Within r2SCAN+SOC, BHfInTi2 [P4/mmm, #123] is found to have a formation energy per atom of -0.46 eV/atom.
CuInPd [P21/m, #11] was studied in optB86b-vdW (remark: doubtful: it includes the strain energy of another functional's geometry), where its formation energy per atom equals -0.28 eV/atom.
CmNi2 [Fd-3m, #227] was studied in optB86b-vdW (remark: not the ground state; doubtful: it includes the strain energy of another functional's geometry), where its formation energy per atom equals -0.46 eV/atom.
Within PBEsol, Ga3InS6 [R3, #146] is found to have a formation energy per atom of -0.57 eV/atom.
Within HSE06, NiPTa [P-6m2, #187] (remark: doubtful: it includes the strain energy of another functional's geometry) is found to have a formation energy per atom of -0.82 eV/atom.
ScAlN2 [P2/m] was studied in r²SCAN, where its formation energy per atom equals -1.71 eV/atom.
Hf4PtZn [P4/mmm] was studied in PET-MAD-S 1.6 (machine-learned potential), where its formation energy per atom equals -0.50 eV/atom.
Al3AuCu2Sc2Zr [Amm2, #38] was studied in PET-OMat-S (machine-learned potential), where its formation energy per atom equals -0.52 eV/atom.